{"formula": "InGaPSb(11-20) slab", "sg": "#160", "case": "8.6 Å thick", "xc": "MACE-MPA-0 (machine-learned potential)", "specific surface energy [J/m^2]": 0.26}
{"formula": "yttrium orthotantalate (YTaO4)", "sg": "#4", "case": "(100) face, 10.2 Å thick", "xc": "PBEsol", "specific surface energy [J/m^2]": 1.22}
{"formula": "α-ditantalum carbide(10-10) slab", "case": "13.4 Å thick", "xc": "PBE", "remark": "doubtful: it includes the strain energy of another functional's geometry", "specific surface energy [J/m^2]": 3.74}
{"formula": "Al2GaPAs2(100) slab", "sg": "#44", "case": "4.0 Å thick", "xc": "PET-OMat-S (machine-learned potential)", "specific surface energy [J/m^2]": 0.56}
{"formula": "CuGaSSe(11-20) slab", "sg": "#156", "case": "7.9 Å thick", "xc": "PBE", "specific surface energy [J/m^2]": 0.13}
{"formula": "Ta3Ge2Si4", "sg": "C222", "case": "(001) surface, 19.9 Å film", "xc": "PBEsol", "specific surface energy [J/m^2]": 2.63}
{"formula": "β-Y2Si2O7", "sg": "C2/m", "case": "(110) surface, 10.8 Å film", "xc": "PET-OMat-S (machine-learned potential)", "specific surface energy [J/m^2]": 0.92}
{"formula": "rock-salt YN", "sg": "Fm-3m", "case": "(001) surface, 7.4 Å film", "xc": "WC", "remark": "doubtful: it includes the strain energy of another functional's geometry", "specific surface energy [J/m^2]": 1.24}